compound & symmetry & system & functional & remark & result \\
\hline
scheelite VErO4 & - & S interstitial defect (S_{i}) & r2SCAN, against HSE06's band edges & 4f levels left out & donor transition level below the conduction band minimum 1.57 eV; acceptor level above the VBM 3.18 eV; min(ET − EV, EC − ET) for the deepest defect level 2.08 eV \\
In4CdAs4S & R3m, no. 160 & Ag interstitial defect (Ag_{i}) & a hydrogen-like model (on r2SCAN+rVV10's band mass) & a hydrogen-like estimate & donor transition level below the conduction band minimum 0.00 eV; min(ET − EV, EC − ET) for the deepest defect level 0.00 eV \\
monoclinic WO3 & P21/c, no. 14 & Ti incorporated on the W sublattice (Ti_{W}) & r2SCAN, against HSE06's band edges & - & donor transition level below the conduction band minimum 1.53 eV; acceptor level above the VBM 1.37 eV; min(ET − EV, EC − ET) for the deepest defect level 1.37 eV \\
In3AsSe6 & P-1, no. 2 & Pd incorporated on the As sublattice (Pd_{As}) & r2SCAN+rVV10, against HSE06's band edges & - & donor transition level below the conduction band minimum 0.86 eV; acceptor level above the VBM 0.85 eV; min(ET − EV, EC − ET) for the deepest defect level 0.57 eV \\
Sc2TeS2 & Immm, no. 71 & Na interstitial defect (Na_{i}) & a hydrogen-like model (on r2SCAN+rVV10's band mass) & a hydrogen-like estimate & donor transition level below the conduction band minimum 0.03 eV; min(ET − EV, EC − ET) for the deepest defect level 0.03 eV \\
La3Sb5O12 & I-43m & Sn on Sb's site & r2SCAN, against HSE06's band edges & - & donor transition level below the conduction band minimum 2.60 eV; acceptor level above the VBM 1.71 eV; min(ET − EV, EC − ET) for the deepest defect level 1.71 eV \\
α-Ge3N4 & - & Sn incorporated on the Ge sublattice (Sn_{Ge}) & r2SCAN, against HSE06's band edges & - & donor transition level below the conduction band minimum 3.76 eV; min(ET − EV, EC − ET) for the deepest defect level 0.04 eV \\
γ-MoBi2O6 & - & Sn incorporated on the Mo sublattice (Sn_{Mo}) & r2SCAN, against HSE06's band edges & - & donor transition level below the conduction band minimum 2.49 eV; acceptor level above the VBM 0.73 eV; min(ET − EV, EC − ET) for the deepest defect level 0.76 eV \\
Li3PaS4 (lithium protactinium sulfide) & P2/c, no. 13 & Mo incorporated on the Pa sublattice (Mo_{Pa}) & r2SCAN, against HSE06's band edges & - & donor transition level below the conduction band minimum 1.50 eV; acceptor level above the VBM 1.63 eV; min(ET − EV, EC − ET) for the deepest defect level 1.28 eV; defect PL peak position 0.99 eV; classical energy barrier to non-radiative capture at the defect 0.48 eV \\
YSc3O6 (yttrium scandium oxide) & Ia-3, no. 206 & Co incorporated on the Y sublattice (Co_{Y}) & r2SCAN, against HSE06's band edges & - & donor transition level below the conduction band minimum 3.83 eV; acceptor level above the VBM 2.44 eV; min(ET − EV, EC − ET) for the deepest defect level 2.44 eV \\
SiTeS & P21/c & V on Si's site & r2SCAN+rVV10, against HSE06's band edges & - & donor transition level below the conduction band minimum 2.28 eV; acceptor level above the VBM 1.35 eV; min(ET − EV, EC − ET) for the deepest defect level 1.33 eV \\
MgZnSe2 (magnesium zinc selenide) & Pmn21, no. 31 & Sb incorporated on the Se sublattice (Sb_{Se}) & r2SCAN+rVV10, against HSE06's band edges & - & donor transition level below the conduction band minimum 2.27 eV; acceptor level above the VBM 1.36 eV; min(ET − EV, EC − ET) for the deepest defect level 1.36 eV \\
CuIn2AsS2 & I-4m2 & interstitial Mg & a hydrogen-like model (on r2SCAN's band mass) & a hydrogen-like estimate & donor transition level below the conduction band minimum 0.01 eV; min(ET − EV, EC − ET) for the deepest defect level 0.03 eV \\
HgAg2SiSeS3 & Cm, no. 8 & vanadium incorporated on the Si sublattice & r2SCAN, against HSE06's band edges & - & donor transition level below the conduction band minimum 0.70 eV; acceptor level above the VBM 1.20 eV; min(ET − EV, EC − ET) for the deepest defect level 0.64 eV \\
YBiO3 (yttrium bismuth oxide) & R3c, no. 161 & Zn interstitial defect (Zn_{i}) & r2SCAN, against HSE06's band edges & - & donor transition level below the conduction band minimum 1.57 eV; min(ET − EV, EC − ET) for the deepest defect level 1.57 eV \\
Al7BN8 & Cm, no. 8 & Be interstitial defect (Be_{i}) & r2SCAN, against HSE06's band edges & - & donor transition level below the conduction band minimum 0.85 eV; acceptor level above the VBM 4.92 eV; min(ET − EV, EC − ET) for the deepest defect level 1.87 eV \\